{"formula": "Co2CuAl2", "sg": "R-3m, no. 166", "case": "Ga replacing Co (GaCo), 1 in 14", "xc": "SevenNet-0 (machine-learned potential)", "ΔE_sub [eV]": -0.80}
{"formula": "MgCd2S3", "sg": "Immm", "case": "Br substituting for S (site 2 of 2), 1 in 15", "xc": "HSE", "ΔE_sub [eV]": 0.53}
{"formula": "ordered Sn3AsSe1.5S0.5", "sg": "P-1, no. 2", "case": "neutral As monovacancy (VAs), 36-atom cell, from the pure elements", "xc": "HSE", "remark": "doubtful: it includes the strain energy of another functional's geometry", "defect formation enthalpy ΔHf [eV]": 0.12}
{"formula": "(110)-oriented PtAu3 surface", "sg": "Pmmm, no. 47", "case": "4.6 Å film", "xc": "r²SCAN", "surface formation energy [J/m^2]": 1.11}